DFT results

gaseous SiPhF2, name: difluoro(phenyl)silicon by B2GP-PLYP-D3(BJ)//ωB97X-D3(BJ) (remark: not checked against measurements) -> IE_v 8.31 eV, ionization energy (adiabatic) 7.03 eV, vertical electron affinity EA_v 1.12 eV, AEA 1.79 eV, vertical photodetachment energy of the anion 2.52 eV
reaction W(CO)5(PH3)(g) → W(CO)4(PH3)(g) + CO(g) by PBE0-D3(BJ)//ωB97X-D3(BJ) (remark: not checked against measurements) -> bond cleavage energy at 0 K 2.09 eV